Computed values

an isolated pair of neutral S and Rh atoms (lowest electronic state found, spin-unrestricted) was studied in scalar-relativistic PBE0 (remark: unlike r2SCAN's), where its net number of unpaired electrons at 0.9 Å equals 1.
a two-atom system of uncharged Co and Ir in free space (lowest unrestricted SCF solution located) was studied in scalar-relativistic LDA (remark: unlike r2SCAN's), where its net number of unpaired electrons at 1.5 Å equals 2 and its net number of unpaired electrons at 2 Å equals 4.
Within scalar-relativistic r2SCAN, a two-atom system of uncharged Na and Te in free space (lowest unrestricted SCF solution located) (remark: the basis may hold a barely bound electron too tightly) is found to have a net number of unpaired electrons at 0.2 Å of 1 and a net number of unpaired electrons at 0.4 Å of 1.
a two-atom system of uncharged Mg and Te in free space (lowest unrestricted SCF solution located) was studied in scalar-relativistic r2SCAN, where its net number of unpaired electrons at 0.2 Å equals 0.00, its net number of unpaired electrons at 0.25 Å equals 0.00, its net number of unpaired electrons at 0.3 Å equals 2, its net number of unpaired electrons at 0.35 Å equals 2, its net number of unpaired electrons at 0.45 Å equals 2 and its net number of unpaired electrons at 0.5 Å equals 2.